Computed values

At the DFT-r2SCAN level, Zn₃CdSSe₂Te [P1] (+1.6% uniaxial deformation along [001]) shows a cell length a of 5.810 Å, a cell length b of 5.815 Å, a lattice constant c of 7.199 Å, a mass per unit volume of 5.236 g cm⁻³, a mean nearest-neighbour distance of 2.449 Å and a shortest Zn–neighbor distance in the first coordination shell of 2.360 Å.
At the DFT-r2SCAN level, Mo₂TaNbC₄ [Pmm2] shows a V/N of 10.8 Å³ per atom.
According to DFT-HSE06, Ti₂Sn₂Te₃SSe₄ [P1] ([010]–[001] shear strain: +3.6%) has a calculated minimum direct band gap of 1.076 eV, a strain energy per atom of 1.280 meV atom⁻¹ and a shearing stress (τ) of 0.337 GPa.
According to DFT-r2SCAN, TaNi₂Si₂ [I4/mmm] has a heat of formation of -0.52 eV atom⁻¹.
According to DFT-r2SCAN, PdAu4Sn [C2/m] (+2.25% biaxial strain in the (010) plane) has a lowest q = 0 optical phonon frequency ν_opt (minus sign if imaginary) of 23.91 cm-1.
At the DFT (LDA) level, Ga₂SeS [R3m] (+0.5% uniaxial deformation along [11̄00]) shows a calculated minimum direct band gap of 0.888 eV.
At the DFT-r2SCAN level, tetragonal lanthanum oxyfluoride shows a cell length a of 4.077 Å, a lattice constant c of 5.826 Å, a mass per unit volume of 5.965 g cm⁻³, a mean nearest-neighbour distance of 2.472 Å and an average distance d_avg from La to the 8 nearest atoms of 2.511 Å. Measurements on it find a = 4.091, c = 5.837 Å (γ, tetragonal PbFCl type). Measurements on LaOF (phase not stated) find a density of 6.02 g/cm³.
At the vdW-DF-cx level, BaSrCaFeS₆ [F4̄3m] shows an average DOS within approximately ±0.2 eV of the Fermi level of 0.774 states/eV per atom, a spin polarization P close to the Fermi level of -43.98 % and a maximum site-projected spin moment of 1.966 μ_B.
According to optB88-vdW, TaRuCu [I4mm] has a V/N of 14.8 Å³ per atom.
At the DFT-PBEsol level, strontium peroxide (SrO₂) [Immm] shows a lowest q = 0 optical phonon frequency ν_opt (minus sign if imaginary) of 183.6 cm-1.
According to DFT-PBEsol, Nb₃CN₂ [P6̄2m] (remark: without LO-TO splitting) has an ω_max(Γ) of 626 cm-1.
According to HSE06+D3(BJ), rubidium hexachlorozirconate (Rb₂ZrCl₆) [R3̄] (biaxial ε∥ = +3.6%, (112̄0) plane) (remark: doubtful: the cells may differ in a second way, such as a distortion that only some of them made, so their differences needn't come from the stated change) has a calculated minimum direct band gap of 4.950 eV.
According to DFT-PBEsol, PdNiP [P6̄2m] has a V/N of 12.2 Å³ per atom.
According to DFT-r2SCAN, Sn2Si2CGe3 [Pmm2] has an average DOS within approximately ±0.2 eV of the Fermi level of 0.111 states/eV per atom, a shear modulus (VRH average) of 48.50 GPa, a Young's modulus (Voigt–Reuss–Hill average) of 121.2 GPa, a Hill-averaged Poisson ratio of 0.249, an empirically estimated Vickers hardness of 7.323 GPa and a longitudinal sound velocity vl (polycrystalline) of 5.341 km/s.
According to DFT-r2SCAN, spinel zinc gallate [Fd3̄m] (-1.5% uniaxial deformation along [111]) has a V/N of 10.2 Å³ per atom.
According to SCAN+rVV10, chalcopyrite CuGaSe2 [I-42d] (remark: doubtful: it includes the strain energy of another functional's geometry) has a heat of formation of -0.50 eV atom⁻¹. Experiment gives CuGaSe2 (I-42d) a formation enthalpy of -316.6 kJ/mol.
At the DFT-r2SCAN level, VWP₂ [Pmc2₁] shows an electrical resistivity at 300 K of 69.9 micro-ohm cm.
According to DFT-PBEsol, NaYSeTe [R3m] has a V/N of 27.7 Å³ per atom.
According to TM, SrPt₃Sn₂ [P6/mmm] has a V/N of 20.7 Å³ per atom.
According to DFT-PBEsol, CoAuIn₃ [P3m1] (P = 3 GPa) has an average DOS within approximately ±0.2 eV of the Fermi level of 0.333 states/eV per atom, an isotropically averaged Drude plasma energy of 4.264 eV, a basal-plane Drude plasma energy ħω_p of 4.691 eV, a Drude plasma energy ħω_p along the c axis of 3.246 eV, a (ρλ)_avg over directions of 18.75 10⁻¹⁶ Ω m² and a basal-plane resistivity scaling figure of merit (ρ0λ) of 15.70 10⁻¹⁶ Ω m².
According to DFT-r2SCAN, Ba2CN2BrI [Cm] has a lowest q = 0 optical phonon frequency ν_opt (minus sign if imaginary) of 48.49 cm-1, a mean electronic dielectric constant ε∞ of 3.275 and a n∞ (orientational average) of 1.810.
At the DFT-PBEsol level, CdGePBi [I212121] shows a V/N of 27.3 Å³ per atom.
According to DFT (LDA), WMoRh₂ [P4/mmm] has a heat of formation of -0.21 eV atom⁻¹.
According to rVV10, WSTe [R3m] (biaxial ε∥ = +2%, (0001) plane) has a lowest q = 0 optical phonon frequency ν_opt (minus sign if imaginary) of 20.32 cm-1.